Computed values

Ni2PtS6 in C2/m (at 600 K) was studied in r2SCAN+rVV10, where its frequency below which heat is carried in 100 nm grains (50%) equals 98 cm-1 and its frequency below which heat is carried in 100 nm grains (90%) equals 178 cm-1.

Electrons in the conduction band of half-Heusler ScPtSb in No. 216 was studied in HSE06 with spin–orbit coupling, where its Seebeck coefficient at 900 K (doping 1e+18 per cm³) equals -43 μV/K, its Seebeck coefficient at 900 K (doping 1e+19 per cm³) equals -519 μV/K, its Seebeck coefficient at 900 K (doping 1e+20 per cm³) equals -362 μV/K and its Seebeck coefficient at 900 K (doping 1e+21 per cm³) equals -173 μV/K.

Positive charge carriers (holes) in C6H18O8P2Zn in No. 15 was studied in r2SCAN with spin–orbit coupling, where its Seebeck coefficient at 900 K (doping 1e+18 per cm³) equals 772 μV/K, its Seebeck coefficient at 900 K (doping 1e+19 per cm³) equals 574 μV/K, its Seebeck coefficient at 900 K (doping 1e+20 per cm³) equals 375 μV/K and its Seebeck coefficient at 900 K (doping 1e+21 per cm³) equals 173 μV/K.

Within r2SCAN with spin–orbit coupling, positive charge carriers (holes) in Ga2TeSe2 in No. 9 is found to have a Seebeck coefficient at 600 K (doping 1e+18 per cm³) of 586 μV/K, a Seebeck coefficient at 600 K (doping 1e+19 per cm³) of 390 μV/K, a Seebeck coefficient at 600 K (doping 1e+20 per cm³) of 207 μV/K and a Seebeck coefficient at 600 K (doping 1e+21 per cm³) of 82 μV/K.

Electrons in AgCuCdSnSe4 in I-4 was studied in HSE06 with spin–orbit coupling, where its Seebeck coefficient at 600 K (doping 1e+18 per cm³) equals -280 μV/K, its Seebeck coefficient at 600 K (doping 1e+19 per cm³) equals -120 μV/K and its Seebeck coefficient at 600 K (doping 1e+20 per cm³) equals -58 μV/K.

Within r2SCAN, mullite-type Bi2Ga4O9 is found to have a percent change of axes for 1 percent of volume (a) of 0.44, a percent change of axes for 1 percent of volume (b) of 0.31 and a percent change of axes for 1 percent of volume (c) of 0.25.

Within r2SCAN with spin–orbit coupling, electrons in CsCl-type LiAg in Pm-3m (remark: The undoped crystal's own electrons and holes change the coefficient by 10 μV/K or more up to 10²¹ per cm³ at 300 K, up to 10²¹ at 600 K and up to 10²¹ at 900 K, and the second set's often at heavier doping and lower temperature too. Those values hang on the overlap, and on giving electrons and holes the same relaxation time. r2SCAN can close a real gap. HSE06 gives these bands no gap) is found to have a Seebeck coefficient at 900 K (doping 1e+18 per cm³) of -9 μV/K, a Seebeck coefficient at 900 K (doping 1e+19 per cm³) of -9 μV/K, a Seebeck coefficient at 900 K (doping 1e+20 per cm³) of -9 μV/K and a Seebeck coefficient at 900 K (doping 1e+21 per cm³) of -9 μV/K.

vacancy-ordered double perovskite K2PdCl6 in No. 225 was studied in r2SCAN (remark: has imaginary modes), where its electronic permittivity equals 3.61, its ionic permittivity equals 3.96, its refractive index equals 1.90, its birefringence equals 0.000, its reflectance below the gap equals 0.096 and its electronic polarisability equals 25.8 Å³ per formula unit.